Crystal, Symmetry, Case, Theory, Remark, Result
amorphous GaZnO_x (Ga/Zn = 1/1), -, "Zn atom (bonded to 4 O; 2.40 Å from the defect) at an O vacancy holding two H (charge +2; as one H on metal and a hydroxyl; the missing O was bonded to 2 Ga and 1 Zn; nearest metals Ga at 1.7 Å, Ga at 1.9 Å, Zn at 2.3 Å, Zn at 2.7 Å and Ga at 3.4 Å)", r²SCAN, such values missed their lab check; a learned potential made the glass, quadrupole coupling C_Q of ⁶⁷Zn 18.2 MHz; field-gradient asymmetry η 0.82
elemental silicon, -, "Si_i, total magnetic moment 1 μB for q = +1 and 0 μB for q = 0, metastable configuration at q = +1", HSE06, "one charge is never the lowest (negative U); one vibration describes it poorly; from an extrapolated curve; such barriers missed their lab check, and real ones can be far lower", classical capture barrier from the configuration-coordinate curves (electron capture at charge +1) 0.13 eV; classical capture barrier from the configuration-coordinate curves (hole capture at charge 0) 0.00 eV
Al3InAs4, No. 215, "Gd_In, ordered alloy", HSE06, -, only stable charge 0.00 e
gallium(III) nitride, -, "Cd_Ga-Va_N pair, charge +1, spin 1/2, about Cs symmetry, nucleus: Ga with 4 N at 1.89 to 1.96 Å, 3.18 Å from the atom with the most spin", r²SCAN on HSE06 geometries, "this charge is never the stable one; the sign means little, as η is near 1", quadrupole coupling eQVzz/h of ⁶⁹Ga -13.4 MHz
hexagonal La2O3, P-3m1, "Sr on La's site next to a vacancy of O, charge 0, spin 1/2, on the O site with 6 La at a mean 2.73 Å, about Cs symmetry, nucleus: La with 6 O at 2.30 to 2.71 Å, 4.12 Å from the atom with the most spin, mean of 2 alike", HSE06, the isotropic part lacks core polarization, isotropic ¹³⁹La hyperfine coupling a 123 MHz; axial ¹³⁹La hyperfine coupling b (A∥ = a + 2b) 20.7 MHz
zinc telluride, -, "Va_Zn, N↑ − N↓ equivalent to 1 μB at q = -1 and 0 μB at q = -2", HISS, this method missed its lab check, transition level above valence band (-1/-2) 0.56 eV; transition level below conduction band (-1/-2) 2.08 eV
"Si dangling-bond site backed by three N and substituted with Sb, near the interface of Si3N4 on the polar orientations of GaN", -, "N-face (000-1) GaN/a-Si3N4 interface 2, 1.0 Å into the Si3N4", TASK, one site in one model; shallow levels aren't counted, stable charge across the gap of GaN 0.00 e
reaction Ru(cymene)(tmm)* → Ru(tmm)* + cymene* on Ru(0001) precovered with 3.8 NH per nm², -, "1.59 nm² cell, cymene: p-cymene, tmm: trimethylenemethane", harmonic transition-state theory on optB88-vdW//rev-vdW-DF2, "the same calculation in rev-vdW-DF2 missed its lab check on clean surfaces' barriers; the path may rise further; only an estimate, as no saddle converged; may be too fast, as any rise to the separated fragments isn't counted", log10 of the forward rate constant in s⁻¹ (200 °C) 2.2; log10 of the forward rate constant in s⁻¹ (300 °C) 4.3; log10 of the forward rate constant in s⁻¹ (400 °C) 5.7
"α-cristobalite SiO2 (101) slab, Si-CH3 coverage 4.9 nm⁻²", -, "etch step (*O)3Si(CH3) + HF(g) + NH3(g) → (*O)2SiF(CH3) + *OH + NH3(g) (HF breaking the Si-O back bond, with NH3 as the proton's relay), 1.63 nm² slab model", r²SCAN+rVV10, -, "change in the cell's outward dipole (after the step, with any gaseous product gone, from the surface before the step) -0.17 e Å"
"Ge(100)-(2×1) with 0.5 ML SH and 0.5 ML H (one of each on every dimer, SH all on one side of the row)", -, "band of the antisymmetric Hf-Cl stretch of Cl bonded to Hf (one mode per cell) at the reacting site after the step S-H* + HfCl4 → S-HfCl3* + HCl, A_cell = 1.3 nm²", r²SCAN+rVV10, not checked against measurements; the product may have lower forms, "infrared intensity (per cell, field normal to the surface) 2.1 km/mol"
amorphous In-Ga-Zn-O (In:Ga:Zn = 3:2:1), -, "O atom (bonded to 3 In; 3.08 Å from the defect) at interstitial H (charge -1; as a hydroxyl; nearest metals Ga at 2.4 Å, In at 2.5 Å, In at 2.8 Å, In at 3.0 Å and In at 3.6 Å)", r²SCAN, "not checked against measurements; a learned potential made the glass; it may ionize in a larger cell; metals trap two of the electrons, and in HSE06 such forms are almost never as stable as charge +1; without the cell's charged background, about 0.2 eV higher per unit of positive charge; with the core hole its sign may differ", initial-state O 1s binding-energy shift (relative to its element's mean in the defect-free film) 0.06 eV; initial-state O 1s binding-energy shift (relative to the same atom without the defect) 0.01 eV
amorphous InZnO_x (In/Zn = 1/1), -, "Zn atom (bonded to 4 O; 3.33 Å from the defect) at an O vacancy with one H 2.0 Å away (charge -1; as H on metal; the missing O was bonded to 3 In and 1 Zn; the metals nearest to the vacant site are Zn at 1.5 Å, In at 2.0 Å, In at 2.3 Å, In at 2.8 Å and In at 3.0 Å)", LAK on r²SCAN geometries, "such values missed their lab check; a learned potential made the glass; it may ionize in a larger cell; metals trap two of the electrons, and in HSE06 such forms are almost never as stable as charge +1", quadrupole coupling C_Q of ⁶⁷Zn -17.2 MHz
indium gallium zinc oxide, No. 10, "Li_Zn-Sn_Ga pair, Ga and Zn ordered in rows, charge +1, spin 1/2, about C1 symmetry, nucleus: Ga with 5 O at 1.85 to 2.12 Å, 1.97 Å from the atom with the most spin", HSE06, -, quadrupole coupling eQVzz/h of ⁶⁹Ga 22.7 MHz; field-gradient asymmetry η 0.57; net spin on the atom (in its Voronoi cell) -0.010 electrons; net s spin on the atom (in its PAW sphere) -0.004 electrons; net p spin on the atom (in its PAW sphere) -0.009 electrons; net d spin on the atom (in its PAW sphere) -0.001 electrons
amorphous GaZnO_x (Ga/Zn = 2/1), -, "O atom (bonded to 2 Ga and 1 Zn; 2.76 Å from the defect) at an O vacancy (charge 0; the missing O was bonded to 3 Ga; nearest metals Ga at 1.4 Å, Ga at 2.2 Å, Ga at 2.8 Å, Zn at 3.3 Å and Ga at 3.3 Å)", r²SCAN, such values missed their lab check; a learned potential made the glass, quadrupole coupling C_Q of ¹⁷O 6.22 MHz; field-gradient asymmetry η 0.48
splitting of the Ge–N bond of GeF3-NHGe(OH)3 (a molecular model of the oxidised surface of germanium nitride) on reaction with H3PO4 in water, -, "3 additional explicit water molecules, 1 M etchant, associative mechanism", LC-ωPBE-D3(BJ)/SMD//B3LYP-D4, this method missed its lab check, "Gibbs energy of the reactant complex relative to the separated reactants (25 °C) 22.0 kJ/mol; Gibbs energy of the first intermediate relative to the separated reactants (adduct, 25 °C) -33.0 kJ/mol; Gibbs energy of the second transition state relative to the separated reactants (H transfer, 25 °C) -8.0 kJ/mol; Gibbs energy of the second intermediate relative to the separated reactants (adduct, 25 °C) -15.0 kJ/mol; Gibbs energy of the third intermediate relative to the separated reactants (adduct, 25 °C) -69.3 kJ/mol; Gibbs energy of the fourth transition state relative to the separated reactants (H transfer, 25 °C) -69.0 kJ/mol"
wurtzite-structure ZnO with 8.33% of its cation sites occupied by Cd, -, "(0001) layer, -2% biaxial strain, one quasi-random Zn44Cd4O48 structure, lowest polarization-inversion path found with no constraint on the path, 48 formula units", LDA, not checked against measurements, switching barrier 72.2 meV per formula unit
NbN, P-6m2, "Sn migration by the vacancy mechanism, on Nb's site, paired with a vacancy of Nb", PBEsol on r²SCAN geometries, not checked against measurements, solute-vacancy binding energy (positive if they attract) 0.35 eV
bare C54-TiSi2(001), -, "surface Ti atom (bonded to 5 Si, and to 2 C of the adsorbate; level with the adsorbate-free surface's top heavy atom) beside intact adsorbed Mo(CO)6, coverage 0.64 per nm²", r²SCAN ΔSCF on r²SCAN+rVV10 geometries, "its lab check passed, but had no case like this; the thin slab distorts; the surface is metastable, as it has a lower form; at best metastable, as a reacted form is lower", core-level Ti 2p3/2 binding-energy shift (relative to the substrate's own line) 0.71 eV; initial-state part of the Ti 2p3/2 shift (relative to the substrate's own line) 0.86 eV; final-state (screening) part of the Ti 2p3/2 shift (relative to the substrate's own line) -0.15 eV
the gas-phase protolysis Ti(CH3)Cl3 + HN(CH3)2 → Ti(N(CH3)2)(CH3)Cl2 + HCl, -, -, transition-state theory with Eckart tunneling on r²SCAN-D4//ωB97X-D3(BJ), the same calculation in ωB97M-V missed its lab check on rates, "log10 of the rate constant in cm³ molecule⁻¹ s⁻¹ (100 °C, high-pressure limit) -19.6; log10 of the rate constant in cm³ molecule⁻¹ s⁻¹ (200 °C, high-pressure limit) -18.4; log10 of the rate constant in cm³ molecule⁻¹ s⁻¹ (300 °C, high-pressure limit) -17.6; log10 of the rate constant in cm³ molecule⁻¹ s⁻¹ (400 °C, high-pressure limit) -17.1"
otherwise passivated Si(001)-(2×1):Cl surface, -, "reaction F* + H* → HF(g) (recombinative desorption) at the two atoms of one dimer (Ge-F and Ge-H), lateral cell size 2.36 nm²", HSE06-D3(BJ)//r²SCAN+rVV10, "its k-points omit Γ, so the gap may be too wide", "calculated gap of the thin slab with its surface states (before the step) 2.30 eV; highest occupied level of the slab (before the step, relative to vacuum) -6.71 eV; lowest unoccupied level of the slab (before the step, relative to vacuum) -4.42 eV; calculated gap of the thin slab with its surface states (at the transition state) 2.27 eV; calculated gap of the thin slab with its surface states (after the step, with any gaseous product gone) 1.65 eV; highest occupied level of the slab (after the step, with any gaseous product gone, relative to vacuum) -6.52 eV"
F- and NH-containing amorphous Si3N4 after atomic rearrangement, -, "one impact of a neutral 50 eV Ar atom, incident at 75° from the normal, on a line that passes 0.80 Å from H 0.7 Å above the top and 1.53 Å from N at the top, slab at 0 K, at the moment of the greatest force on the projectile", r²SCAN molecular dynamics, "one trajectory, not a mean; a learned potential made the glass", "force on the projectile 26.1 eV/Å; distance from the projectile to the nearest F atom 1.60 Å; depth of the projectile (below the host's highest atom, negative above it) -1.66 Å; kinetic energy of the projectile 30.56 eV"
"tetragonal HfO2:La,V (P42/nmc, 3.12% La and 3.12% V relative to all cations)", -, "zero pressure, one Hf30LaVO64 SQS", r²SCAN+rVV10, "this method missed its lab check; the tetragonal cell is distorted, and is tetragonal only on average", energy relative to the polar Pca21 phase 26.7 meV per formula unit
alpha-aluminium oxide, -, "Mo_Al, charge -1, spin 1, about C3 symmetry, nucleus: Al with 6 O at 1.80 to 2.00 Å, 3.29 Å from the atom with the most spin, mean of 3 alike", PBEsol on HSE06 geometries, the isotropic part lacks core polarization, isotropic ²⁷Al hyperfine coupling a 8.57 MHz; axial ²⁷Al hyperfine coupling b (A∥ = a + 2b) 0.64 MHz
Pt at the Cu(111)/TaN(0001) coincidence interface with N-terminated WC-type TaN, -, "one solute per 0.66 nm² of interface, lattice-matched at 4:3 surface cells with a 30° twist, mismatch strain of -0.6% and -0.6% taken up by TaN", PBEsol, "the same calculation in r2SCAN missed its lab check; an idealized interface, with no sites tried inside the TaN; the fracture surfaces are metastable", Rice-Wang change in the work of separation per solute atom (negative if embrittling) (solute on the TaN fracture surface) 2.49 eV
single Ir atom adsorbed on Pd(111), -, -, PBEsol, the same calculation in r2SCAN+rVV10 missed its lab check on barriers, hopping diffusion barrier in the easiest direction 0.111 eV
decomposition of AlCl3* to AlCl2* + Cl* over Al/Rh-terminated RhAl(110) in the presence of coadsorbed CH2CHCH2 (3.0 nm⁻²), -, lateral cell area: 1.01 nm², r²SCAN+rVV10//rev-vdW-DF2, the same calculation in rev-vdW-DF2 missed its lab check on clean surfaces' barriers, activation barrier from the adsorbed reactant 0.70 eV; energy of the transition state relative to the gas-phase reactant -1.86 eV
tungstenite (tungsten disulphide), No. 194, "Ta_W-Va_S pair, polytype 2H, measured unit-cell dimensions, charge q = -1", r²SCAN, "such values missed their lab check, which had only other elements", initial-state S 2p binding-energy shift from the perfect crystal (mean over 2 atoms 3.9 Å from the defect's centre) -0.40 eV; initial-state W 4f binding-energy shift from the perfect crystal (mean over 2 atoms 4.1 Å from the defect's centre) -0.50 eV
4H-carborundum, -, "B_Si-Mg_Si pair, 4H polytype, charge +1, spin 1, on the quasi-cubic site of Si and the quasi-cubic site of Si, about C1 symmetry, nucleus: Mg with 4 C at 2.15 to 2.29 Å, part of the defect, 2.15 Å from the atom with the most spin", HSE06, the isotropic part lacks core polarization, isotropic ²⁵Mg hyperfine coupling a 15.6 MHz; axial ²⁵Mg hyperfine coupling b (A∥ = a + 2b) 1.36 MHz
amorphous InGaO_x (In/Ga = 1/2), -, "O atom (bonded to 2 In and 2 Ga; to 1 In and 2 Ga without the defect; 3.46 Å from the defect) at interstitial H (charge -1; as a hydroxyl; nearest metals Ga at 2.4 Å, Ga at 2.4 Å, Ga at 2.5 Å, In at 2.6 Å and Ga at 3.1 Å)", r²SCAN, "not checked against measurements; a learned potential made the glass; metals trap two of the electrons, and in HSE06 such forms are almost never as stable as charge +1; includes a lasting rearrangement of the glass; without the cell's charged background, about 0.2 eV higher per unit of positive charge; with the core hole its sign may differ", initial-state O 1s binding-energy shift (relative to its element's mean in the defect-free film) -0.22 eV; initial-state O 1s binding-energy shift (relative to the same atom without the defect) 0.02 eV
clean (111) surface of platinum, -, "W atom (in C4O4W; bonded to 4 C, and to 4 Pt of the surface) of the adsorbed product of the step W(CO)5* → W(CO)4* + CO* (earlier: W(CO)6 dissociates at its bond to CO), adsorbed at an areal density of 0.94/nm²", RPBE ΔSCF on r²SCAN+rVV10 geometries, "its lab check passed, but had no case like this; the program warned about the relaxation's electronic state; its calibration, in a metal, may not carry over; the product may have lower forms; less sure for a transition metal in a compound", "core-level W 4f7/2 binding energy (from the Fermi level, calibrated to one measured line) 31.05 eV"
β-gallia, No. 12, "Mo_Ga, charge 0, spin 3/2, on the Ga site with 6 O at a mean 2.00 Å, about Cs symmetry, nucleus: Mo with 6 O at 2.06 to 2.13 Å, part of the defect and with the most spin", HSE06, "transition-metal guests' couplings missed their lab check; the orbital term is left out, and may be large", isotropic ⁹⁵Mo hyperfine coupling a 88.4 MHz; axial ⁹⁵Mo hyperfine coupling b (A∥ = a + 2b) 1.15 MHz
amorphous In-Ga-Zn oxide (In:Ga:Zn = 2:1:3), -, "O atom (neighbours Zn at 1.94 Å (which has 4 O), Ga at 1.99 Å (5 O), Zn at 2.16 Å (5 O), In at 2.27 Å (6 O)), defect-free, quenched sample 6", r²SCAN, not checked against measurements; a learned potential made the glass, initial-state O 1s binding-energy shift (relative to its element's mean in the defect-free film) -0.60 eV